DFT results

| Crystal | Symmetry | Functional | Remark | Density [g/cm³] | experimental value |
|---|---|---|---|---|---|
| TeSO₄ | Ima2 | r2SCAN | - | 4.11 | - |
| CaCr2F10 | C2 | r²SCAN+U | - | 2.89 | - |
| Ba₃Sr₂Ca₂ | C2/m | r2SCAN | - | 2.77 | - |
| CuSb2F8 | C2/m | r²SCAN+rVV10 | - | 4.62 | - |
| AgMn(SeO4)2 | C2/m | r2SCAN | - | 4.62 | - |
| Bi₂CoFeO₆ | P4mm | r²SCAN+U | - | 7.91 | - |
| Mo3Se2S4 | P-6m2 | r²SCAN+rVV10 | - | 5.44 | - |
| La₂ZnInSe₅ | Cmc2₁ | r²SCAN+rVV10 | - | 6.27 | - |
| Zr6Nb2O17 | C2 | r2SCAN | - | 6.18 | - |
| Ag₂Ta₃TeS₆ | Amm2 | r2SCAN | - | 7.61 | - |
| Ba8Ag2As | Cm | r2SCAN | - | 4.25 | - |
| GdCu2Sn2 | P4/nmm | r2SCAN | - | 8.49 | - |
| AgMnO₃ | Cmmm | r²SCAN+U | elastically unstable | 6.45 | - |
| Nb₃Te₄Se₂ | P3m1 | r²SCAN+rVV10 | - | 6.55 | - |
| Ca₂MgGa₄Al₃ | P4̄m2 | r2SCAN | - | 3.74 | - |
| Ba₈Y₄CuW₃O₂₄ | I4/mmm | r2SCAN | - | 6.80 | - |
| Ba₃Sr₁₂Ca | P4/mmm | r2SCAN | - | 2.68 | - |
| Pd3Au3In | R-3m | r2SCAN | elastically unstable | 13.4 | - |
| GdMoO₄ | I4₁/amd | r²SCAN+U | - | 5.95 | - |
| Zr2Pd | I4/mcm | r2SCAN | elastically unstable | 7.93 | Zr2Pd (amorphous): density 7.97 g/cm³ (melt-spun metallic glass, nominal composition) |
| Ba₅Ca₂ | I4/mmm | r2SCAN | - | 3.06 | - |
| CaMgAu₄Sn₂ | R3̄m | r2SCAN | elastically unstable | 10.8 | - |
| AgAl₂O₂(AsO₄) | C2/c | r2SCAN | - | 4.39 | - |
| HfFe₄P₂ | P4₂/mnm | r2SCAN | - | 8.70 | - |